Computed values

| Compound | System | Method | Result |
|---|---|---|---|
| gaseous GaCl3(OH2) | name: aquatrichlorogallium | ωB97X-D3(BJ) | shortest central atom–ligand distance d(Ga–Cl) 2.125 Å; maximum centre-to-ligand Ga–Cl distance 2.146 Å; r(Ga-O) 2.079 Å; smallest Cl–Ga–Cl bond angle 117 degrees; maximum Cl–Ga–Cl valence angle 118 degrees; minimum bond angle θ(Cl–Ga–O) 95 degrees |
| gaseous GaCl2(OCH2CF3) | name: dichloro(2,2,2-trifluoroethoxo)gallium | ωB97X-D3(BJ) | shortest central atom–ligand distance d(Ga–Cl) 2.105 Å; maximum centre-to-ligand Ga–Cl distance 2.119 Å; r(Ga-O) 1.793 Å; θ(Cl–Ga–Cl) 122 degrees; minimum bond angle θ(Cl–Ga–O) 118 degrees; largest angle subtended at Ga by Cl and O 119 degrees |